Simulation summary

| Compound | Case | Theory | Remark | Result |
|---|---|---|---|---|
| gaseous TiH2Cl | name: chlorodihydridotitanium | G0W0@ωB97X-D3(BJ)//ωB97X-D3(BJ) | not checked against measurements | binding energy of occupied level 7 counted down from the HOMO, degenerate levels counted once 13.3 eV; binding energy of occupied level 8 counted down from the HOMO, degenerate levels counted once 24.6 eV |
| gaseous 4-MeOC6H4NH2 | name: 4-methoxyaniline | G0W0@ωB97X-D3(BJ)//ωB97X-D3(BJ) | - | binding energy of occupied level 7 counted down from the HOMO, degenerate levels counted once 13.2 eV; binding energy of occupied level 8 counted down from the HOMO, degenerate levels counted once 13.4 eV; binding energy of occupied level 9 counted down from the HOMO, degenerate levels counted once 14.0 eV; binding energy of occupied level 10 counted down from the HOMO, degenerate levels counted once 14.4 eV; binding energy of occupied level 11 counted down from the HOMO, degenerate levels counted once 15.2 eV; binding energy of occupied level 12 counted down from the HOMO, degenerate levels counted once 15.7 eV |
| gaseous IrCl2(OH) | name: dichloro(hydroxo)iridium | G0W0@ωB97X-D3(BJ)//ωB97X-D3(BJ) | not checked against measurements; a ground state's spin is unsure | binding energy of occupied level 7 counted down from the HOMO, degenerate levels counted once 13.3 eV; binding energy of occupied level 8 counted down from the HOMO, degenerate levels counted once 14.5 eV; binding energy of occupied level 9 counted down from the HOMO, degenerate levels counted once 14.9 eV; binding energy of occupied level 10 counted down from the HOMO, degenerate levels counted once 15.1 eV; binding energy of occupied level 11 counted down from the HOMO, degenerate levels counted once 18.6 eV; binding energy of occupied level 12 counted down from the HOMO, degenerate levels counted once 25.3 eV |
| gaseous RhCl(OH) | name: chloro(hydroxo)rhodium | G0W0@ωB97X-D3(BJ)//ωB97X-D3(BJ) | not checked against measurements | binding energy of occupied level 7 counted down from the HOMO, degenerate levels counted once 12.1 eV; binding energy of occupied level 8 counted down from the HOMO, degenerate levels counted once 12.2 eV; binding energy of occupied level 9 counted down from the HOMO, degenerate levels counted once 12.3 eV; binding energy of occupied level 10 counted down from the HOMO, degenerate levels counted once 13.3 eV; binding energy of occupied level 11 counted down from the HOMO, degenerate levels counted once 13.4 eV; binding energy of occupied level 12 counted down from the HOMO, degenerate levels counted once 14.2 eV |
| gaseous RhOF | name: fluorooxorhodium | G0W0@ωB97X-D3(BJ)//ωB97X-D3(BJ) | not checked against measurements | binding energy of occupied level 7 counted down from the HOMO, degenerate levels counted once 13.6 eV; binding energy of occupied level 8 counted down from the HOMO, degenerate levels counted once 13.9 eV; binding energy of occupied level 9 counted down from the HOMO, degenerate levels counted once 15.5 eV; binding energy of occupied level 10 counted down from the HOMO, degenerate levels counted once 15.6 eV; binding energy of occupied level 11 counted down from the HOMO, degenerate levels counted once 16.1 eV; binding energy of occupied level 12 counted down from the HOMO, degenerate levels counted once 28.3 eV |
| gaseous PhPO3H2 | name: phenylphosphonic acid | G0W0@ωB97X-D3(BJ)//ωB97X-D3(BJ) | - | binding energy of occupied level 7 counted down from the HOMO, degenerate levels counted once 13.2 eV; binding energy of occupied level 8 counted down from the HOMO, degenerate levels counted once 13.3 eV; binding energy of occupied level 9 counted down from the HOMO, degenerate levels counted once 13.8 eV; binding energy of occupied level 10 counted down from the HOMO, degenerate levels counted once 14.9 eV; binding energy of occupied level 11 counted down from the HOMO, degenerate levels counted once 14.9 eV; binding energy of occupied level 12 counted down from the HOMO, degenerate levels counted once 15.5 eV |
| gaseous SiF(OSiH3) | name: fluoro(siloxo)silicon | G0W0@ωB97X-D3(BJ)//ωB97X-D3(BJ) | - | binding energy of occupied level 7 counted down from the HOMO, degenerate levels counted once 16.4 eV; binding energy of occupied level 8 counted down from the HOMO, degenerate levels counted once 18.1 eV; binding energy of occupied level 9 counted down from the HOMO, degenerate levels counted once 19.8 eV |
| gaseous IrO(OH)2 | name: dihydroxooxoiridium | G0W0@ωB97X-D3(BJ)//ωB97X-D3(BJ) | not checked against measurements | binding energy of occupied level 7 counted down from the HOMO, degenerate levels counted once 12.9 eV; binding energy of occupied level 8 counted down from the HOMO, degenerate levels counted once 13.3 eV; binding energy of occupied level 9 counted down from the HOMO, degenerate levels counted once 14.7 eV; binding energy of occupied level 10 counted down from the HOMO, degenerate levels counted once 15.2 eV; binding energy of occupied level 11 counted down from the HOMO, degenerate levels counted once 15.5 eV; binding energy of occupied level 12 counted down from the HOMO, degenerate levels counted once 15.9 eV |